Relaxed structures from a DFT study of Be on Al's site at the threading edge (a-type) dislocation in AlN (P63mc)

They can include metastable forms and reference structures, such as a clean host or a free molecule. Learned potentials proposed many of the starting structures, and made any amorphous part.

The defect in the perfect supercell (Al335BeN336, net moment 1 μB), relaxed in r2SCAN:
672
Lattice="17.088 -18.8346 0 20.1949 18.8346 0 0 0 9.9566" pbc="T T T"
Al 1.542 -0.95 0.002
Al 3.147 1.829 0.002
Be 16.766 -16.855 0.125
N 17.072 -17.032 1.804
N 18.641 -14.35 1.882
N 15.527 -14.347 1.883
N 21.747 -14.349 1.88
N 10.872 -11.659 1.883
N 13.979 -11.66 1.883
N 17.085 -11.662 1.884
N 20.191 -11.662 1.882
N 23.3 -11.659 1.881
N 9.319 -8.968 1.882
N 12.426 -8.969 1.882
N 15.533 -8.97 1.883
N 18.639 -8.97 1.883
N 21.745 -8.97 1.882
N 24.853 -8.969 1.882
N 7.766 -6.278 1.881
N 10.873 -6.278 1.881
N 13.98 -6.279 1.882
N 17.087 -6.279 1.882
N 20.193 -6.279 1.882
N 23.3 -6.279 1.882
N 26.407 -6.278 1.882
N 29.515 -6.276 1.882
N 6.212 -3.587 1.879
N 9.319 -3.587 1.88
N 12.427 -3.588 1.881
N 15.533 -3.588 1.882
N 18.64 -3.588 1.882
N 21.747 -3.588 1.882
N 24.854 -3.588 1.882
N 27.961 -3.587 1.882
N 31.069 -3.585 1.883
N 1.547 -0.9 1.882
N 4.658 -0.895 1.875
N 7.766 -0.896 1.879
N 10.873 -0.897 1.881
N 13.98 -0.897 1.881
N 17.087 -0.897 1.882
N 20.194 -0.897 1.882
N 23.3 -0.897 1.882
N 26.408 -0.897 1.882
N 29.515 -0.896 1.883
N 32.622 -0.894 1.884
N 35.729 -0.897 1.882
N 3.106 1.801 1.882
N 6.212 1.795 1.878
N 9.32 1.795 1.88
N 12.427 1.794 1.881
N 15.533 1.794 1.881
N 18.64 1.794 1.882
N 21.747 1.794 1.882
N 24.854 1.794 1.882
N 27.961 1.794 1.883
N 31.068 1.795 1.883
N 34.17 1.798 1.882
N 7.766 4.485 1.881
N 10.873 4.485 1.881
N 13.98 4.485 1.881
N 17.087 4.485 1.881
N 20.193 4.485 1.882
N 23.3 4.485 1.882
N 26.407 4.485 1.882
N 29.513 4.485 1.883
N 32.618 4.486 1.885
N 9.319 7.176 1.881
N 12.426 7.177 1.881
N 15.533 7.176 1.881
N 18.64 7.176 1.881
N 21.747 7.176 1.881
N 24.853 7.176 1.882
N 27.96 7.176 1.882
N 10.873 9.867 1.882
N 13.98 9.868 1.882
N 17.086 9.867 1.882
N 20.193 9.867 1.881
N 23.3 9.866 1.881
N 26.407 9.866 1.881
N 15.534 12.56 1.882
N 18.64 12.558 1.881
N 21.747 12.557 1.881
N 24.854 12.557 1.88
N 20.193 15.247 1.88
N 23.3 15.248 1.878
N 17.087 15.251 1.882
Al 17.086 -15.254 2.446
Al 1.525 0.913 2.426
Al 35.734 0.902 2.446
Al 13.978 -15.246 2.475
Al 20.191 -15.238 2.474
Al 12.426 -12.556 2.473
Al 15.532 -12.559 2.474
Al 18.637 -12.56 2.472
Al 21.746 -12.555 2.471
Al 10.873 -9.866 2.471
Al 13.98 -9.867 2.472
Al 17.086 -9.868 2.472
Al 20.192 -9.868 2.471
Al 23.3 -9.865 2.471
Al 26.407 -9.864 2.471
Al 9.32 -7.175 2.47
Al 12.427 -7.176 2.471
Al 15.533 -7.177 2.471
Al 18.64 -7.177 2.471
Al 21.746 -7.177 2.471
Al 24.854 -7.175 2.471
Al 27.961 -7.173 2.471
Al 4.659 -4.484 2.469
Al 7.766 -4.484 2.469
Al 10.873 -4.485 2.47
Al 13.98 -4.485 2.471
Al 17.087 -4.486 2.471
Al 20.193 -4.485 2.471
Al 23.3 -4.485 2.471
Al 26.408 -4.484 2.471
Al 29.515 -4.482 2.471
Al 3.106 -1.793 2.469
Al 6.213 -1.793 2.468
Al 9.32 -1.794 2.469
Al 12.427 -1.794 2.47
Al 15.534 -1.794 2.471
Al 18.64 -1.794 2.471
Al 21.747 -1.794 2.471
Al 24.854 -1.794 2.471
Al 27.962 -1.793 2.472
Al 31.07 -1.791 2.472
Al 34.177 -1.789 2.472
Al 4.659 0.897 2.469
Al 7.767 0.897 2.469
Al 10.874 0.897 2.47
Al 13.98 0.897 2.47
Al 17.087 0.897 2.471
Al 20.194 0.897 2.471
Al 23.301 0.897 2.471
Al 26.408 0.897 2.471
Al 29.515 0.898 2.472
Al 32.623 0.9 2.474
Al 6.212 3.59 2.469
Al 9.32 3.589 2.47
Al 12.427 3.588 2.47
Al 15.533 3.588 2.47
Al 18.64 3.588 2.471
Al 21.747 3.588 2.471
Al 24.854 3.588 2.471
Al 27.96 3.588 2.472
Al 31.067 3.588 2.473
Al 7.766 6.28 2.47
Al 10.873 6.28 2.47
Al 13.98 6.279 2.47
Al 17.086 6.279 2.471
Al 20.193 6.279 2.471
Al 23.3 6.278 2.471
Al 26.407 6.278 2.471
Al 29.514 6.279 2.472
Al 12.427 8.971 2.471
Al 15.533 8.97 2.471
Al 18.64 8.97 2.471
Al 21.747 8.969 2.47
Al 24.854 8.969 2.47
Al 27.961 8.969 2.471
Al 13.98 11.662 2.471
Al 17.086 11.661 2.471
Al 20.193 11.661 2.47
Al 23.3 11.66 2.47
Al 26.407 11.66 2.47
Al 15.535 14.354 2.471
Al 18.638 14.352 2.471
Al 21.745 14.351 2.469
Al 20.184 17.04 2.474
N 1.546 0.901 4.341
N 17.085 -15.25 4.354
N 13.98 -15.247 4.375
N 20.192 -15.242 4.37
N 12.426 -12.556 4.372
N 15.533 -12.559 4.375
N 18.638 -12.561 4.374
N 21.746 -12.556 4.371
N 10.872 -9.865 4.371
N 13.98 -9.867 4.372
N 17.086 -9.868 4.372
N 20.192 -9.869 4.372
N 23.3 -9.866 4.371
N 26.407 -9.865 4.371
N 9.319 -7.175 4.37
N 12.426 -7.176 4.371
N 15.533 -7.176 4.371
N 18.64 -7.177 4.372
N 21.747 -7.177 4.371
N 24.854 -7.175 4.371
N 27.961 -7.174 4.371
N 4.659 -4.484 4.369
N 7.766 -4.484 4.369
N 10.873 -4.484 4.37
N 13.98 -4.485 4.371
N 17.087 -4.485 4.371
N 20.194 -4.485 4.371
N 23.3 -4.485 4.371
N 26.408 -4.484 4.371
N 29.515 -4.483 4.372
N 3.108 -1.794 4.364
N 6.213 -1.793 4.367
N 9.32 -1.793 4.369
N 12.427 -1.794 4.37
N 15.533 -1.794 4.371
N 18.64 -1.794 4.371
N 21.747 -1.794 4.371
N 24.854 -1.794 4.371
N 27.962 -1.793 4.372
N 31.069 -1.791 4.372
N 34.178 -1.789 4.374
N 4.661 0.896 4.364
N 7.766 0.898 4.369
N 10.873 0.897 4.37
N 13.98 0.897 4.37
N 17.087 0.897 4.371
N 20.194 0.897 4.371
N 23.301 0.897 4.371
N 26.408 0.897 4.372
N 29.515 0.898 4.372
N 32.624 0.899 4.375
N 35.73 0.901 4.354
N 6.212 3.588 4.369
N 9.319 3.588 4.37
N 12.426 3.588 4.37
N 15.533 3.588 4.37
N 18.64 3.588 4.371
N 21.747 3.588 4.371
N 24.854 3.588 4.371
N 27.96 3.588 4.372
N 31.067 3.588 4.372
N 7.766 6.279 4.37
N 10.873 6.279 4.37
N 13.98 6.279 4.37
N 17.086 6.279 4.371
N 20.193 6.279 4.371
N 23.3 6.279 4.371
N 26.407 6.279 4.371
N 29.514 6.279 4.372
N 12.427 8.97 4.371
N 15.533 8.97 4.371
N 18.64 8.97 4.371
N 21.747 8.97 4.37
N 24.853 8.97 4.37
N 27.96 8.969 4.371
N 13.981 11.662 4.371
N 17.086 11.661 4.371
N 20.193 11.661 4.37
N 23.3 11.66 4.37
N 26.407 11.66 4.37
N 15.535 14.354 4.372
N 18.64 14.352 4.371
N 21.746 14.351 4.369
N 20.189 17.041 4.37
Al 17.083 -17.038 4.945
Al 1.55 -0.895 4.935
Al 3.103 1.795 4.935
Al 15.538 -14.355 4.963
Al 18.63 -14.356 4.963
Al 21.746 -14.349 4.96
Al 10.873 -11.66 4.961
Al 13.98 -11.662 4.962
Al 17.086 -11.662 4.962
Al 20.19 -11.663 4.962
Al 23.3 -11.659 4.96
Al 9.319 -8.969 4.96
Al 12.427 -8.97 4.961
Al 15.533 -8.971 4.961
Al 18.639 -8.971 4.961
Al 21.745 -8.971 4.961
Al 24.853 -8.968 4.96
Al 7.766 -6.278 4.959
Al 10.873 -6.279 4.96
Al 13.98 -6.279 4.96
Al 17.087 -6.28 4.96
Al 20.193 -6.279 4.96
Al 23.3 -6.279 4.96
Al 26.407 -6.277 4.96
Al 29.515 -6.276 4.96
Al 6.213 -3.587 4.958
Al 9.32 -3.588 4.959
Al 12.427 -3.588 4.96
Al 15.534 -3.588 4.96
Al 18.64 -3.588 4.96
Al 21.747 -3.588 4.96
Al 24.854 -3.588 4.96
Al 27.962 -3.586 4.961
Al 31.069 -3.585 4.961
Al 4.66 -0.897 4.956
Al 7.767 -0.896 4.957
Al 10.874 -0.897 4.959
Al 13.98 -0.897 4.96
Al 17.087 -0.897 4.96
Al 20.194 -0.897 4.96
Al 23.301 -0.897 4.96
Al 26.408 -0.896 4.961
Al 29.516 -0.895 4.961
Al 32.623 -0.894 4.962
Al 35.728 -0.885 4.963
Al 6.213 1.795 4.957
Al 9.32 1.795 4.958
Al 12.427 1.794 4.959
Al 15.534 1.794 4.96
Al 18.64 1.794 4.96
Al 21.747 1.794 4.96
Al 24.854 1.794 4.96
Al 27.962 1.794 4.961
Al 31.07 1.795 4.962
Al 34.182 1.793 4.963
Al 7.766 4.486 4.959
Al 10.873 4.486 4.959
Al 13.98 4.485 4.96
Al 17.087 4.485 4.96
Al 20.193 4.485 4.96
Al 23.3 4.485 4.96
Al 26.407 4.485 4.96
Al 29.514 4.485 4.961
Al 32.622 4.484 4.962
Al 9.319 7.176 4.96
Al 12.426 7.177 4.96
Al 15.533 7.176 4.96
Al 18.64 7.176 4.96
Al 21.747 7.176 4.96
Al 24.854 7.175 4.96
Al 27.961 7.175 4.96
Al 10.873 9.867 4.96
Al 13.98 9.868 4.96
Al 17.086 9.867 4.96
Al 20.193 9.867 4.96
Al 23.3 9.866 4.959
Al 26.407 9.866 4.96
Al 15.534 12.56 4.96
Al 18.639 12.558 4.96
Al 21.746 12.557 4.959
Al 24.854 12.556 4.959
Al 20.192 15.248 4.96
Al 23.3 15.247 4.957
Al 17.088 15.253 4.962
N 17.094 -17.045 6.841
N 1.554 -0.903 6.835
N 3.112 1.796 6.835
N 15.541 -14.36 6.866
N 18.628 -14.363 6.869
N 21.746 -14.351 6.859
N 10.873 -11.659 6.861
N 13.981 -11.663 6.862
N 17.086 -11.663 6.862
N 20.189 -11.665 6.862
N 23.299 -11.66 6.86
N 9.319 -8.969 6.86
N 12.427 -8.97 6.861
N 15.533 -8.971 6.861
N 18.639 -8.971 6.861
N 21.745 -8.972 6.861
N 24.853 -8.969 6.86
N 7.766 -6.278 6.859
N 10.873 -6.279 6.86
N 13.98 -6.279 6.86
N 17.087 -6.279 6.861
N 20.193 -6.28 6.861
N 23.299 -6.279 6.861
N 26.407 -6.278 6.86
N 29.515 -6.276 6.86
N 6.213 -3.587 6.858
N 9.32 -3.587 6.859
N 12.427 -3.588 6.86
N 15.533 -3.588 6.86
N 18.64 -3.588 6.86
N 21.747 -3.588 6.86
N 24.854 -3.588 6.861
N 27.961 -3.586 6.861
N 31.069 -3.585 6.861
N 4.659 -0.896 6.856
N 7.766 -0.897 6.858
N 10.873 -0.897 6.859
N 13.98 -0.897 6.86
N 17.087 -0.897 6.86
N 20.194 -0.897 6.86
N 23.301 -0.897 6.86
N 26.408 -0.897 6.861
N 29.516 -0.896 6.861
N 32.624 -0.894 6.862
N 35.734 -0.879 6.869
N 6.214 1.795 6.857
N 9.32 1.795 6.858
N 12.427 1.794 6.859
N 15.533 1.794 6.86
N 18.64 1.794 6.86
N 21.747 1.794 6.86
N 24.854 1.794 6.861
N 27.962 1.794 6.861
N 31.071 1.795 6.862
N 34.187 1.793 6.866
N 7.766 4.485 6.859
N 10.873 4.486 6.859
N 13.98 4.485 6.86
N 17.087 4.485 6.86
N 20.193 4.485 6.86
N 23.3 4.485 6.86
N 26.407 4.485 6.86
N 29.514 4.485 6.861
N 32.621 4.485 6.861
N 9.319 7.176 6.86
N 12.426 7.177 6.86
N 15.533 7.176 6.86
N 18.64 7.176 6.86
N 21.747 7.176 6.86
N 24.853 7.175 6.86
N 27.96 7.175 6.86
N 10.873 9.867 6.86
N 13.98 9.868 6.86
N 17.086 9.868 6.86
N 20.193 9.867 6.86
N 23.3 9.866 6.859
N 26.407 9.866 6.86
N 15.534 12.561 6.861
N 18.64 12.559 6.86
N 21.747 12.557 6.859
N 24.854 12.556 6.859
N 20.194 15.249 6.859
N 23.301 15.246 6.857
N 17.089 15.255 6.862
Al 20.19 -15.248 7.442
Al 15.535 -12.564 7.449
Al 21.745 -12.556 7.449
Al 10.873 -9.866 7.45
Al 23.299 -9.866 7.449
Al 26.407 -9.864 7.449
Al 9.32 -7.175 7.449
Al 12.427 -7.176 7.449
Al 15.533 -7.177 7.45
Al 18.64 -7.177 7.45
Al 21.746 -7.177 7.45
Al 24.854 -7.175 7.449
Al 27.961 -7.173 7.449
Al 4.66 -4.485 7.446
Al 7.767 -4.484 7.448
Al 10.874 -4.485 7.448
Al 13.98 -4.485 7.449
Al 17.087 -4.486 7.449
Al 20.193 -4.486 7.449
Al 23.3 -4.485 7.449
Al 26.408 -4.484 7.45
Al 29.516 -4.482 7.45
Al 3.104 -1.794 7.438
Al 6.213 -1.794 7.446
Al 9.32 -1.794 7.447
Al 12.427 -1.794 7.448
Al 15.534 -1.794 7.449
Al 18.64 -1.794 7.449
Al 21.747 -1.794 7.449
Al 24.855 -1.794 7.45
Al 27.963 -1.792 7.45
Al 1.551 0.898 7.383
Al 4.659 0.899 7.438
Al 7.767 0.897 7.446
Al 10.874 0.897 7.448
Al 13.98 0.897 7.449
Al 17.087 0.897 7.449
Al 20.194 0.897 7.449
Al 23.301 0.897 7.449
Al 26.409 0.897 7.45
Al 32.629 0.9 7.449
Al 6.212 3.589 7.447
Al 9.32 3.589 7.448
Al 12.427 3.588 7.448
Al 15.533 3.588 7.449
Al 18.64 3.588 7.449
Al 21.747 3.588 7.449
Al 24.854 3.588 7.449
Al 27.961 3.588 7.45
Al 7.765 6.28 7.448
Al 10.873 6.28 7.449
Al 13.98 6.279 7.449
Al 17.086 6.279 7.449
Al 20.193 6.279 7.449
Al 23.3 6.278 7.449
Al 26.407 6.278 7.449
Al 29.514 6.278 7.45
Al 12.427 8.971 7.449
Al 15.533 8.971 7.449
Al 18.639 8.97 7.449
Al 21.746 8.97 7.449
Al 24.854 8.969 7.449
Al 27.961 8.969 7.449
Al 13.981 11.663 7.449
Al 17.086 11.662 7.449
Al 20.192 11.661 7.448
Al 23.3 11.66 7.448
Al 26.408 11.659 7.448
Al 18.639 14.353 7.449
Al 21.746 14.351 7.447
Al 20.193 17.045 7.442
Al 17.082 -15.277 7.489
Al 13.98 -15.247 7.451
Al 12.426 -12.557 7.451
Al 18.635 -12.567 7.454
Al 13.981 -9.869 7.45
Al 17.086 -9.87 7.451
Al 20.191 -9.87 7.45
Al 31.071 -1.79 7.451
Al 34.181 -1.783 7.454
Al 29.517 0.898 7.45
Al 35.751 0.916 7.489
Al 31.069 3.588 7.451
Al 15.536 14.356 7.45
N 13.971 -15.242 9.35
N 20.194 -15.243 9.344
N 15.534 -12.563 9.349
N 21.746 -12.554 9.348
N 10.872 -9.865 9.35
N 23.3 -9.865 9.349
N 26.407 -9.864 9.349
N 9.319 -7.175 9.349
N 12.427 -7.176 9.349
N 15.534 -7.178 9.35
N 18.64 -7.178 9.35
N 21.746 -7.178 9.35
N 24.854 -7.175 9.349
N 27.962 -7.173 9.349
N 4.66 -4.486 9.346
N 7.766 -4.484 9.348
N 10.873 -4.485 9.348
N 13.98 -4.485 9.349
N 17.087 -4.486 9.349
N 20.194 -4.486 9.35
N 23.3 -4.485 9.35
N 26.408 -4.484 9.35
N 29.516 -4.482 9.35
N 3.109 -1.801 9.341
N 6.212 -1.793 9.346
N 9.32 -1.794 9.348
N 12.427 -1.794 9.348
N 15.533 -1.794 9.349
N 18.64 -1.794 9.349
N 21.747 -1.794 9.349
N 24.855 -1.794 9.35
N 1.736 0.791 9.272
N 4.668 0.898 9.341
N 7.769 0.897 9.346
N 10.874 0.897 9.348
N 13.98 0.897 9.349
N 17.087 0.897 9.349
N 20.194 0.897 9.349
N 23.301 0.897 9.349
N 26.408 0.897 9.35
N 32.627 0.9 9.349
N 6.212 3.59 9.348
N 9.319 3.588 9.348
N 12.426 3.588 9.348
N 15.533 3.588 9.349
N 18.64 3.588 9.349
N 21.747 3.588 9.349
N 24.853 3.588 9.349
N 27.96 3.588 9.35
N 7.765 6.28 9.348
N 10.873 6.279 9.349
N 13.98 6.279 9.349
N 17.086 6.279 9.349
N 20.193 6.279 9.349
N 23.3 6.279 9.349
N 26.407 6.279 9.349
N 29.513 6.279 9.35
N 12.427 8.971 9.349
N 15.533 8.97 9.349
N 18.639 8.97 9.349
N 21.746 8.97 9.349
N 24.853 8.969 9.349
N 27.961 8.969 9.349
N 13.981 11.663 9.35
N 17.086 11.661 9.349
N 20.192 11.661 9.348
N 23.3 11.66 9.348
N 26.408 11.66 9.348
N 18.638 14.351 9.348
N 21.745 14.351 9.348
N 20.191 17.039 9.344
N 17.066 -15.318 9.386
N 12.424 -12.555 9.351
N 18.632 -12.579 9.353
N 13.98 -9.868 9.35
N 17.086 -9.872 9.351
N 20.19 -9.873 9.35
N 27.963 -1.792 9.35
N 31.073 -1.79 9.351
N 34.19 -1.775 9.353
N 29.517 0.898 9.35
N 35.78 0.951 9.386
N 31.066 3.589 9.351
N 15.538 14.358 9.35
Al 15.53 -14.358 9.939
Al 18.614 -14.388 9.942
Al 21.747 -14.343 9.936
Al 10.872 -11.659 9.939
Al 13.98 -11.663 9.939
Al 17.086 -11.668 9.94
Al 20.184 -11.67 9.938
Al 23.299 -11.658 9.938
Al 9.319 -8.969 9.938
Al 12.427 -8.97 9.939
Al 15.534 -8.972 9.939
Al 18.639 -8.973 9.939
Al 21.744 -8.973 9.938
Al 24.853 -8.968 9.938
Al 7.766 -6.278 9.937
Al 10.874 -6.279 9.938
Al 13.98 -6.28 9.938
Al 17.087 -6.28 9.939
Al 20.193 -6.28 9.939
Al 23.299 -6.279 9.938
Al 26.408 -6.277 9.939
Al 29.515 -6.276 9.939
Al 6.213 -3.588 9.936
Al 9.32 -3.588 9.937
Al 12.427 -3.588 9.938
Al 15.534 -3.588 9.938
Al 18.64 -3.588 9.938
Al 21.747 -3.588 9.939
Al 24.854 -3.588 9.939
Al 27.962 -3.586 9.939
Al 31.07 -3.583 9.939
Al 4.66 -0.897 9.934
Al 7.767 -0.897 9.936
Al 10.874 -0.897 9.937
Al 13.98 -0.897 9.938
Al 17.087 -0.897 9.938
Al 20.194 -0.897 9.938
Al 23.301 -0.897 9.939
Al 26.409 -0.896 9.939
Al 29.517 -0.895 9.939
Al 32.628 -0.891 9.94
Al 35.748 -0.855 9.942
Al 6.223 1.799 9.937
Al 9.322 1.795 9.937
Al 12.428 1.794 9.937
Al 15.534 1.794 9.938
Al 18.64 1.794 9.938
Al 21.747 1.794 9.938
Al 24.854 1.794 9.939
Al 27.962 1.794 9.939
Al 31.071 1.795 9.94
Al 34.18 1.801 9.939
Al 7.767 4.487 9.937
Al 10.873 4.486 9.937
Al 13.98 4.486 9.938
Al 17.087 4.485 9.938
Al 20.193 4.485 9.938
Al 23.3 4.485 9.938
Al 26.407 4.485 9.939
Al 29.513 4.485 9.939
Al 32.618 4.486 9.941
Al 9.319 7.177 9.938
Al 12.427 7.177 9.938
Al 15.533 7.176 9.938
Al 18.64 7.176 9.938
Al 21.747 7.176 9.938
Al 24.853 7.175 9.938
Al 27.96 7.175 9.939
Al 10.873 9.868 9.938
Al 13.98 9.869 9.938
Al 17.086 9.868 9.938
Al 20.193 9.867 9.938
Al 23.3 9.866 9.938
Al 26.407 9.865 9.938
Al 15.535 12.562 9.938
Al 18.638 12.558 9.938
Al 21.746 12.556 9.937
Al 24.854 12.554 9.937
Al 20.187 15.245 9.936
Al 23.302 15.237 9.937
Al 17.091 15.261 9.938
